First-principles data

Formula	Symmetry	Method	Remark	Lowest zone-centre optic mode frequency (negative when imaginary) [cm⁻¹]
BAl3N2P2	P3m1	PET-MAD-S 1.6 (machine-learned potential)	-	-387.8
Mn3As2O8	P-1	MACE-MPA-0 (machine-learned potential)	not the ground state	-64.84
In4Al2PAs5	P3m1	PET-OMat-S+D3(BJ) (machine-learned potential)	-	29.04
LaFAt2	R3m	PET-MAD-S 1.6+D3(BJ) (machine-learned potential)	-	46.09
SrMg6Al2	P4/mmm	vdW-DF-cx	-	103.2
Pd$_5$P	Cmme	DFT-PBEsol	-	-108.5
Ti$_3$WAlCo	Amm2	EAM (force field)	-	52.39
bromoform (CHBr3)	P63	rVV10	-	36.20
Mn2RuInN	P4/mmm, No. 123	SevenNet-l3i5 (machine-learned potential)	-	103.0
BeHg$_2$ZnTe$_4$	P$\bar{4}$m2	DFT-PBEsol	-	25.39
Ba$_2$SbBr	R$\bar{3}$m	SevenNet-l3i5 (machine-learned potential)	-	48.97
Ti$_4$Nb$_4$W$_4$CoCu$_3$	P$\bar{4}$3m	MACE-MPA-0 (machine-learned potential)	-	94.55